DFT results

We ran DFT (PBEsol) on Mg_Co at the Si-terminated CoSi2(111)/Ta-terminated WC-type TaN(0001) coincidence interface (one solute atom per 0.86 nm², matched at 7:12 surface cells, rotated by 10.9°, TaN strained by -2.2% and -2.2%) (remark: not checked against measurements; an idealized interface, with no sites tried inside the TaN) and found that its segregation energy from its most stable form, off the lattice sites beside an empty Co site, in bulk CoSi2 (negative if bound) (most stable site) is -1.53 eV.

When molybdenum substituted for cobalt at the Σ11 (113)[1-10] symmetrical tilt grain boundary in fluorite-structured CoSi2 (one solute atom per 0.94 nm²) is calculated with r2SCAN meta-GGA (remark: not checked against measurements), the segregation energy from its most stable form, off the lattice sites beside an empty Co site, in bulk CoSi2 (negative if bound) (most stable site) is -1.75 eV.